DFT results

[DFT-r2SCAN] wurtzite GaN (P63mc), B on Ga's site next to interstitial N, charge +3, Cs symmetry, local vibrational mode: the 4th highest of 13: isotope shift of the harmonic wavenumber (¹⁵N in place of ¹⁴N at the defect's N) = -1.2 cm-1, isotope shift of the harmonic wavenumber (¹⁰B in place of ¹¹B at the defect's B) = 21.9 cm-1
[DFT-r2SCAN] β-SiC, complex formed by a substitutional O impurity at the C site and a substitutional B impurity at the Si site (O_C–B_Si), 3C polytype, charge +1, C3v symmetry, local vibrational mode: the only one, mostly of atoms other than the defect's B and O, 2-fold degenerate, in a phonon gap (remark: its lab check passed, but had no case like this): isotope shift of the harmonic wavenumber (¹⁰B in place of ¹¹B at the defect's B) = 1.7 cm-1
[DFT-r2SCAN] wurtzite ZnO, complex formed by an interstitial Li atom and a substitutional Cu impurity at the Zn site (Liᵢ–Cu_Zn), charge 0, Cs symmetry, local vibrational mode: the 3rd highest of 7 (remark: its lab check passed, but had no case like this): isotope shift of the harmonic wavenumber (⁶Li in place of ⁷Li at the defect's Li) = 13.4 cm-1, isotope shift of the harmonic wavenumber (¹⁸O in place of ¹⁶O at an O 2.13 Å from the defect's Li) = -15.0 cm-1